Computed values

compound & symmetry & case & method & work function [eV] \\
\hline
Mg4Rh3Cu & I4/mmm & (001) surface, ending in 2 Mg over 2 Rh & DFT (r2SCAN) & 3.0 \\
La3Ni2P2N3 & I4/mmm & (101) surface, ending in half a plane of La over N and La & DFT (r2SCAN) & 2.0 \\
(111) CoIr$_3$ surface & No. 12 & top layer CoIr$_3$, then CoIr$_3$ & DFT (r2SCAN) & 5.4 \\
(0001) CaPt$_5$ surface & No. 191 & top layer 3 Pt, then CaPt$_2$ & DFT (r2SCAN) & 5.6 \\
(101) FeCoAl$_2$ surface & No. 139 & top layer Fe, then Al & DFT (r2SCAN) & 3.8 \\
(001) ZrGa$_2$ surface & No. 65 & top layer Zr$_2$Ga, then 3 Ga & DFT (r2SCAN) & 4.2 \\
(0001) Rh$_6$Sn$_5$B$_2$ surface & No. 189 & top layer Sn$_2$B, then 3 Rh & DFT (r2SCAN) & 4.1 \\
(100) LaAu surface & No. 62 & top layer Au, then La & DFT (r2SCAN) & 3.6 \\
HoCu4Ag & F-43m & (111) surface, ending in Ho over Cu & DFT (r2SCAN) & 3.1 \\
TmFe2Si2 & I4/mmm & (001) face, outermost layer Tm, subsurface Si & DFT (r2SCAN) & 2.7 \\
(102) Gd$_5$In$_3$O surface & No. 140 & top layer Gd, then In & DFT (r2SCAN) & 3.2 \\
(011) Cu$_2$SnTe$_3$ surface & No. 44 & top layer half a plane of Cu, then Te & r²SCAN+rVV10 & 4.3 \\
MnCo2Ga3 & P4/mmm & (001) surface, ending in Mn over Ga & DFT (r2SCAN) & 3.6 \\
(111) HoHg surface & No. 221 & top layer Ho, then Hg & DFT (r2SCAN) & 2.7 \\
(0001) Mg$_2$Pd$_3$Sn surface & No. 164 & top layer Pd, then Sn & DFT (r2SCAN) & 4.4 \\
Sc8CO3N3 & R-3m & (01-12) surface, ending in Sc4O2N2 over Sc4CON & DFT (r2SCAN) & 1.7 \\
(0001) Zr$_3$Ru$_4$Sb surface & No. 166 & top layer half a plane of Sb, then Ru & DFT (r2SCAN) & 4.4 \\
(110) YbAu$_4$ surface & No. 87 & top layer Au, then Au and Yb & DFT (r2SCAN) & 5.0 \\
PbPt2O4 & P-1 & (001) surface, ending in Pt over Pb & DFT (r2SCAN) & 4.1 \\
(110) La$_2$Pd$_3$Al$_5$ surface & No. 72 & top layer half a plane of La, then PdAl & DFT (r2SCAN) & 3.2 \\
rock-salt ScS & Fm-3m & (111) surface, ending in S over Sc & DFT (r2SCAN) & 5.3 \\
(0001) Zr$_{10}$Ga$_6$N surface & No. 162 & top layer 2 Zr, then 3 Ga & DFT (r2SCAN) & 2.9 \\
(110) BaPt$_4$Si$_4$ surface & No. 87 & top layer Si, then Pt & DFT (r2SCAN) & 4.4 \\
(001) Cu$_2$V$_6$O$_{15}$ surface & No. 2 & top layer Cu, then Cu, 2 O and 2 O & DFT (r2SCAN) & 5.0 \\
(111) rock-salt SnAs surface & No. 225 & top layer As, then Sn & DFT (r2SCAN) & 4.8 \\
(001) LaNi$_2$Sn$_2$ surface & No. 139 & top layer Sn, then 2 Ni & DFT (r2SCAN) & 4.4 \\
Ni3Te2Se4 & C2/m & (201) surface, ending in Te over Ni & DFT (r2SCAN) & 5.0 \\
Ag$_6$SiO$_4$(SO$_4$) & No. 141 & (001) facet, top layer 4 O, then Ag & DFT (r2SCAN) & 7.1 \\
(210) TiCuSi surface & No. 62 & top layer Si, then Ti & DFT (r2SCAN) & 4.6 \\
LaNiPN & P4/nmm & (100) surface, ending in LaNiPN over LaNiPN & DFT (r2SCAN) & 3.0 \\
DyPt2Ge2 & P4/nmm & (001) face, outermost layer Dy, subsurface Pt & DFT (r2SCAN) & 3.1 \\
Y6Bi2SbTe3 & C2/m & (001) surface, ending in half a plane of Te over Y and Bi & r²SCAN+rVV10 & 3.7 \\